Relaxed structures from a DFT study of a Ga vacancy near the interface of SiO2 on the polar faces of GaN

They can include metastable forms and reference structures, such as a clean host or a free molecule. Learned potentials proposed many of the starting structures, and made any amorphous part.

A periodic cell (Ga157H12N150O146Si66, charge -1, net moment 2 μB), relaxed in HSE06:
531
Lattice="11.0371 11.4701 0 -11.9201 11.4701 0 0.483 -0.349 25.1699" pbc="T T T"
N -9.176 8.866 0.448
N 2.286 8.864 0.406
N -3.021 7.222 0.515
N -3.454 18.692 0.492
N -6.886 11.133 0.621
N 4.603 11.154 0.568
N -2.096 4.201 0.706
N 3.222 5.755 0.701
N 0.12 6.498 0.722
N -6.069 8.028 0.702
N 5.411 8.041 0.672
N -2.539 15.67 0.702
N -5.665 16.369 0.73
N 2.782 17.218 0.725
N -0.323 17.967 0.728
N -0.772 9.58 0.835
N 7.717 10.39 0.814
N 5.806 16.366 0.752
N -1.215 21.052 0.836
N -1.164 1.204 0.912
N 1.014 3.486 0.86
N -3.762 10.369 0.858
N -10.028 11.948 0.857
N 1.452 11.941 0.851
N -1.608 12.675 0.92
N -4.724 13.415 0.913
N 6.757 13.414 0.9
N 0.569 14.952 0.86
N -7.805 14.212 0.978
N 3.669 14.207 0.969
Ga 4.069 9.381 1.123
Ga -7.41 9.366 1.231
Ga -3.465 5.447 1.27
Ga 5.01 6.245 1.324
Ga 1.885 7.079 1.26
Ga -1.224 7.751 1.262
Ga -4.282 8.562 1.335
Ga -10.457 10.105 1.327
Ga 1.028 10.101 1.322
Ga -3.903 16.932 1.266
Ga 1.436 18.548 1.276
Ga -1.675 19.224 1.278
Ga -2.5 2.445 1.443
Ga 2.769 4.021 1.443
Ga -0.354 4.755 1.369
Ga 7.208 8.575 1.367
Ga -5.164 11.604 1.4
Ga 6.321 11.596 1.388
Ga -8.202 12.375 1.369
Ga 3.285 12.367 1.356
Ga -2.943 13.924 1.448
Ga 2.322 15.479 1.443
Ga -0.798 16.226 1.371
Ga 4.555 17.686 1.38
Ga 0.562 1.718 1.508
Ga -2.027 10.905 1.504
Ga 9.438 10.901 1.508
Ga 0.124 13.186 1.506
Ga -6.037 14.687 1.536
Ga 5.439 14.668 1.531
N 3.876 9.526 3.077
N 4.931 6.039 3.232
N 1.891 7.056 3.248
N -1.233 7.786 3.249
N 7.303 8.569 3.219
N -7.388 9.33 3.228
N -0.335 4.736 3.325
N -3.421 5.507 3.259
N -6.49 6.266 3.318
N -4.291 8.546 3.285
N -10.456 10.082 3.286
N 1.006 10.08 3.283
N 6.316 11.602 3.341
N -8.242 12.376 3.343
N 3.238 12.375 3.335
N -0.767 16.199 3.325
N -3.849 16.971 3.252
N 1.467 18.525 3.255
N -1.643 19.241 3.256
N 0.584 1.692 3.425
N -2.526 2.452 3.392
N 2.76 3.991 3.375
N -2.068 10.857 3.424
N 9.422 10.871 3.424
N -5.171 11.601 3.356
N 0.143 13.154 3.424
N -2.966 13.919 3.397
N -6.046 14.672 3.448
N 5.429 14.67 3.442
N 2.327 15.458 3.374
Ga 0.111 6.531 3.91
Ga -2.976 7.269 3.941
Ga -6.069 8.06 3.927
Ga -9.136 8.826 3.933
Ga -0.318 18.002 3.91
Ga -3.451 18.77 3.925
Ga -1.194 21.015 3.941
Ga -1.192 1.175 4.028
Ga 0.995 3.482 4.003
Ga -2.106 4.249 3.966
Ga -5.163 5.004 3.982
Ga 3.182 5.788 3.985
Ga 2.316 8.806 3.957
Ga -0.748 9.551 3.953
Ga -3.848 10.325 3.977
Ga 7.615 10.262 3.959
Ga -6.939 11.092 3.967
Ga 4.575 11.103 3.979
Ga -10.013 11.857 3.969
Ga 1.474 11.854 3.967
Ga -1.632 12.652 4.029
Ga -4.726 13.381 4.017
Ga 6.754 13.371 4.01
Ga -7.834 14.168 4.009
Ga 3.645 14.161 4.005
Ga 0.559 14.952 4
Ga -2.541 15.729 3.968
Ga -5.56 16.478 4.011
Ga 2.776 17.251 3.952
N 0.994 3.465 5.933
N -2.11 4.249 5.916
N -5.175 5.005 5.928
N 3.217 5.76 5.91
N 0.124 6.526 5.881
N -2.976 7.28 5.903
N -6.055 8.053 5.898
N -9.128 8.831 5.895
N 2.34 8.83 5.898
N -0.737 9.56 5.903
N -3.846 10.325 5.93
N 7.634 10.322 5.923
N -6.935 11.093 5.929
N 4.542 11.09 5.926
N -10.026 11.855 5.921
N 1.452 11.853 5.919
N 6.731 13.385 5.946
N 0.556 14.934 5.931
N -2.549 15.718 5.919
N -5.613 16.469 5.941
N 2.788 17.236 5.897
N -0.31 17.993 5.883
N -3.41 18.745 5.9
N -1.173 21.029 5.899
N -1.635 12.636 5.974
N 9.843 12.637 5.974
N -4.746 13.387 5.951
N -7.844 14.167 5.958
N 3.635 14.166 5.954
N 5.409 8.034 6.056
Ga -0.333 4.734 6.531
Ga 1.909 7.042 6.517
Ga -1.21 7.793 6.538
Ga 7.144 8.531 6.533
Ga -2.067 10.823 6.546
Ga 9.401 10.813 6.533
Ga -2.982 13.93 6.538
Ga 8.496 13.921 6.534
Ga -0.774 16.206 6.53
Ga 1.462 18.51 6.503
Ga -1.662 19.262 6.528
Ga 0.59 1.673 6.564
Ga 2.748 3.997 6.563
Ga -3.426 5.51 6.591
Ga 4.989 6.301 6.572
Ga -4.293 8.549 6.57
Ga -7.37 9.313 6.572
Ga 4.138 9.28 6.562
Ga 1.015 10.082 6.574
Ga -5.166 11.602 6.569
Ga 6.319 11.585 6.56
Ga -8.272 12.368 6.555
Ga 3.213 12.358 6.552
Ga 0.154 13.144 6.564
Ga -6.062 14.694 6.561
Ga 5.418 14.684 6.552
Ga 2.309 15.466 6.553
Ga -3.868 16.995 6.594
Ga 4.542 17.743 6.57
Ga 0.566 21.552 6.567
N 1.924 7.041 8.442
N 1.487 18.513 8.432
N 0.604 1.665 8.522
N 2.712 4.004 8.504
N -0.342 4.713 8.475
N -1.219 7.795 8.493
N -4.283 8.553 8.535
N 7.214 8.557 8.547
N -7.352 9.312 8.549
N 1.008 10.09 8.55
N -2.048 10.808 8.496
N 9.434 10.81 8.49
N -5.157 11.604 8.525
N 6.321 11.606 8.521
N -8.279 12.369 8.507
N 3.198 12.373 8.504
N 0.164 13.136 8.521
N -3 13.921 8.466
N 8.478 13.923 8.463
N -6.076 14.69 8.508
N 5.401 14.697 8.5
N 2.276 15.48 8.494
N -0.78 16.182 8.475
N 4.547 17.74 8.533
N -1.654 19.264 8.49
N 0.574 21.56 8.546
N -3.449 5.507 8.555
N 4.979 6.24 8.565
N 4.106 9.327 8.581
N -3.889 16.975 8.562
Ga 0.157 6.517 9.001
Ga -1.653 12.641 9.009
Ga 9.823 12.637 9.004
Ga -0.285 17.989 8.994
Ga -2.109 4.217 9.124
Ga 2.328 8.795 9.143
Ga -6.935 11.131 9.118
Ga 4.545 11.131 9.118
Ga -4.757 13.415 9.127
Ga 6.721 13.411 9.121
Ga -7.872 14.197 9.061
Ga 3.607 14.196 9.054
Ga -2.551 15.691 9.125
Ga 1.888 20.264 9.133
Ga 0.972 3.455 9.182
Ga 3.214 5.766 9.187
Ga -2.969 7.28 9.195
Ga -6.019 8.022 9.2
Ga 5.462 8.018 9.152
Ga -0.734 9.541 9.203
Ga -3.807 10.338 9.163
Ga 7.672 10.33 9.157
Ga -10.016 11.862 9.218
Ga 1.465 11.861 9.218
Ga 0.533 14.929 9.177
Ga -5.658 16.45 9.246
Ga 5.821 16.451 9.235
Ga 2.772 17.241 9.171
Ga -3.412 18.756 9.194
Ga -1.177 21.011 9.192
N 0.215 6.516 10.867
N -1.687 12.65 10.887
N 9.79 12.651 10.883
N -7.935 14.226 10.947
N 3.544 14.226 10.939
N -0.221 17.987 10.863
N -2.127 4.203 11.063
N 3.216 5.758 11.115
N 2.363 8.794 11.094
N -3.739 10.366 11.112
N 7.74 10.37 11.111
N -6.947 11.147 11.102
N 4.533 11.151 11.106
N -4.796 13.421 11.077
N 6.682 13.425 11.071
N -2.564 15.671 11.065
N 2.784 17.233 11.095
N 1.929 20.268 11.082
N 0.891 3.425 11.205
N -2.973 7.267 11.175
N -5.997 8.049 11.221
N 5.485 8.042 11.211
N -0.69 9.483 11.245
N 0.455 14.897 11.2
N 5.772 16.424 11.25
N -3.409 18.735 11.182
N -1.129 20.955 11.239
N -9.993 11.873 11.278
N 1.486 11.872 11.279
N -5.703 16.418 11.264
Ga 4.13 9.33 11.426
Ga -7.354 9.337 11.456
Ga -0.38 4.838 11.598
Ga -0.819 16.309 11.596
Ga 0.431 1.57 11.687
Ga -1.134 7.595 11.659
Ga -1.941 10.905 11.669
Ga 9.534 10.904 11.662
Ga -5.124 11.627 11.69
Ga 6.355 11.626 11.688
Ga -8.178 12.514 11.722
Ga 3.304 12.512 11.719
Ga -0.005 13.043 11.681
Ga -2.999 13.883 11.655
Ga 8.478 13.88 11.65
Ga -6.202 14.587 11.72
Ga 5.276 14.585 11.711
Ga -1.574 19.067 11.652
Ga 2.71 3.992 11.789
Ga -3.462 5.445 11.765
Ga 1.887 6.997 11.785
Ga 2.273 15.465 11.777
Ga -3.901 16.917 11.769
Ga 1.45 18.468 11.771
Ga 4.913 6.271 11.949
Ga -4.211 8.619 11.878
Ga 7.262 8.618 11.868
Ga 1.095 10.029 11.918
Ga 0.651 21.501 11.909
Ga 4.469 17.735 11.951
O -0.856 6.033 13.054
O -1.282 17.496 13.057
O -0.969 11.791 13.175
O 10.518 11.8 13.17
O -7.044 13.521 13.205
O 4.435 13.53 13.2
H 2.703 3.903 13.319
H 1.651 6.938 13.297
H 2.278 15.402 13.308
H 1.238 18.41 13.287
O -5.276 11.317 13.433
O 6.214 11.342 13.437
O -2.97 13.464 13.42
O 8.516 13.473 13.417
O -3.297 5.301 13.556
O -3.726 16.762 13.559
O -4.083 8.952 13.67
O 7.39 8.962 13.662
O -9.994 9.764 13.654
O 1.468 9.77 13.668
O 4.782 6.381 13.781
O 4.341 17.851 13.779
Si -1.879 5.574 14.241
Si -2.095 12.397 14.24
Si 9.388 12.402 14.236
Si -2.309 17.039 14.24
Si -4.409 10.368 14.39
Si 7.072 10.377 14.384
O -2.986 11.128 14.738
O 8.501 11.13 14.732
Si -6.97 13.889 14.807
Si 4.51 13.892 14.802
O 3.143 8.065 14.93
Si -9.099 9.485 14.945
Si 2.377 9.485 14.949
O -5.867 15.095 14.886
O 5.612 15.099 14.887
O 2.709 19.537 14.931
O -1.344 4.254 14.978
O -7.934 10.625 14.973
O 3.542 10.624 14.976
O -1.778 15.719 14.98
Si 3.923 6.663 15.115
Si 3.48 18.13 15.114
O 2.813 5.475 15.315
O -1.869 6.822 15.274
O -8.417 14.377 15.335
O 3.061 14.381 15.324
O 2.364 16.946 15.307
O -2.302 18.287 15.273
O -0.893 1.679 15.453
O -1.336 13.144 15.456
O 0.974 3.498 15.684
O -5.374 10.246 15.7
O 6.107 10.254 15.696
O -6.506 12.662 15.737
O 4.968 12.666 15.734
O 0.535 14.959 15.692
Si -0.591 3.199 15.933
Si 2.485 4.017 15.925
Si -1.031 14.663 15.937
Si 2.044 15.487 15.921
O -4.112 5.824 16.039
Si -6.741 11.073 15.976
Si 4.738 11.076 15.975
O -4.555 17.298 16.033
Si -5.146 15.773 16.169
Si 6.333 15.769 16.174
O 1.517 9.561 16.303
O 1.074 21.034 16.294
Si -2.966 6.929 16.441
Si -3.404 18.4 16.435
O -6.699 6.754 16.53
O 4.781 6.764 16.531
O -3.302 8.502 16.671
O 8.185 8.505 16.661
O -4.019 14.758 16.711
O 7.46 14.753 16.712
O -0.995 9.851 16.854
O -1.431 21.333 16.854
O -6.295 15.9 17.308
O 5.186 15.895 17.314
O -1.131 3.33 17.472
O 2.615 4.111 17.51
Si -2.47 9.635 17.493
Si 0.477 9.579 17.506
Si 9.012 9.639 17.486
O -7.229 10.794 17.491
O 4.25 10.802 17.491
O -1.574 14.794 17.475
O 2.188 15.586 17.503
Si 0.041 21.056 17.504
O -3.379 10.958 17.688
O 8.099 10.96 17.683
Si 5.268 5.922 17.85
O -2.366 6.45 17.863
Si 4.828 17.388 17.852
O -2.81 17.921 17.859
Si -2.659 3.188 18.051
Si -3.103 14.66 18.051
O 0.516 8.156 18.301
O 0.081 19.634 18.299
O -10.578 10.79 18.52
O 0.884 10.788 18.521
O -4.878 6.414 18.684
O 6.599 6.415 18.684
O -3.357 13.277 18.827
O 8.128 13.276 18.827
Si 2.745 4.855 18.916
O 4.06 5.807 18.911
Si 2.305 16.329 18.911
O 3.623 17.277 18.916
O -2.108 9.192 19.013
O 9.372 9.191 19.005
Si -7.042 11.278 19.023
Si 4.438 11.28 19.024
Si -3.915 11.775 18.996
Si 7.566 11.774 18.994
O -3.118 4.349 19.094
Si -3.345 5.955 19.059
O -3.561 15.821 19.094
Si -3.787 17.428 19.057
O 1.456 5.79 19.205
O -5.502 11.728 19.16
O 5.979 11.733 19.159
O 1.017 17.265 19.189
O -7.927 12.615 19.272
O 3.55 12.614 19.282
Si 0.983 7.288 19.59
Si 0.548 18.761 19.586
O 2.906 3.641 19.948
O 2.452 15.113 19.941
O -7.459 10.037 20.005
O 4.022 10.033 20
Si -10.727 11.321 20.05
Si 0.745 11.323 20.05
O 2.262 8.035 20.23
O 1.827 19.502 20.232
O 1.653 1.386 20.276
O -3.329 11.073 20.34
O 8.151 11.07 20.335
O 1.201 12.859 20.27
Si -8.789 13.555 20.281
Si 2.679 13.559 20.28
O -2.882 6.615 20.448
Si -2.049 10.098 20.36
Si 9.435 10.098 20.351
O -3.318 18.089 20.444
O -0.788 11.095 20.482
O 10.692 11.101 20.466
O -0.256 7.125 20.643
O -0.689 18.591 20.637
Si -8.614 9.36 20.937
Si 2.863 9.363 20.93
O -9.808 10.442 21.037
O 1.675 10.451 21.031
Si -1.716 7.357 21.293
Si -2.149 18.827 21.288
O -2.001 8.943 21.471
O -2.425 20.414 21.46
O -7.955 13.649 21.655
O 3.504 13.668 21.66
O 4.904 11.532 22.327
O -6.576 11.51 22.358
O -8.239 8.919 22.458
O 3.225 8.923 22.455
O -1.838 6.759 22.816
Si -7.089 12.952 22.809
Si 4.379 12.962 22.8
O -2.264 18.23 22.81
O -5.752 8.97 23.429
O 5.719 8.98 23.406
O 4.929 4.484 23.496
O -0.422 4.616 23.548
O 2.337 5.07 23.544
O 1.102 7.661 23.503
O 4.491 15.978 23.503
O -0.858 16.08 23.547
O 0.693 19.126 23.525
O -1.676 2.248 23.619
O -3.113 4.419 23.645
O 6.988 6.583 23.645
O -5.877 13.719 23.566
O -2.122 13.712 23.619
O 5.587 13.731 23.565
O -3.552 15.875 23.619
O 1.895 16.527 23.57
O 1.128 1.191 23.747
O -4.506 6.579 23.666
O 4.295 6.919 23.785
O -3.158 8.648 23.838
Si 2.271 8.711 23.77
O 8.326 8.658 23.804
Ga -5.876 10.71 23.802
O -1.571 10.662 23.846
Ga 5.63 10.729 23.759
O 9.925 10.664 23.82
O -4.132 11.23 23.824
O 7.371 11.24 23.758
O 0.678 12.667 23.752
O 3.832 18.4 23.821
Si 1.862 20.175 23.788
Ga 0.771 5.909 23.931
Si -2.953 7.063 23.947
O -9.798 10.213 23.875
O 1.644 10.217 23.86
O 3.25 12.521 23.944
Ga 0.328 17.377 23.944
Si -3.381 18.547 23.941
O -8.222 12.531 23.957
Si -2.124 15.25 24.049
Ga -5.309 15.48 23.959
Ga 6.163 15.486 23.972
Ga -0.617 0.901 24.113
Si -1.682 3.782 24.054
Si 3.787 5.398 24.076
Si -5.743 7.571 24.105
Si 5.751 7.575 24.072
Ga -1.064 12.372 24.118
Si 3.341 16.869 24.101
Si 8.456 10.187 24.233
Si -3.035 10.178 24.263
Si -9.597 11.76 24.272
Si 1.873 11.759 24.265
H 1.506 3.077 25.009
H -0.349 9.353 24.991
H 7.215 13.03 25.047
H 1.061 14.547 25.009
H -0.792 20.822 24.992
H -4.269 13.032 25.059
H -7.244 13.878 25.134
H 4.232 13.875 25.125
